Calculated properties

Formula	Symmetry	Case	Functional	Remark	Effective mass of electrons [m_0]
Al$_3$Sc$_2$YN$_6$	Cm, no. 8	-	DFT (LDA)	-	0.51
CsNaF2	R-3m	-	DFT-r2SCAN	-	0.45
Cd$_3$MgS$_2$Te$_2$	R3m, no. 160	-	DFT-PBE	doubtful: the gap is so narrow that the bands may be inverted	0.10
PAsO$_4$	Pnma, no. 62	-	rev-vdW-DF2	-	1.17
AuBr	P42/ncm	-	SCAN	-	0.74
Ga$_2$AlIn$_3$Se$_6$	-	nanosheet	DFT-PBE	-	0.18
Y$_2$ScLaO$_6$	Cm, no. 8	-	DFT-PBEsol	-	1.03
In3Al2GaN6	Cm	-	DFT-PBE	-	0.14
Nb$_2$YLaO$_8$	C2, no. 5	-	DFT-PBE	-	1.27
Zn3CdS3Se	Cm	-	GLLB-SC	-	0.18
Mg$_3$SeO$_6$	R$\bar{3}$, no. 148	-	DFT-PBEsol	-	0.50
RbCs$_3$As$_4$O$_8$	Pm, no. 6	-	DFT-PBEsol	-	2.45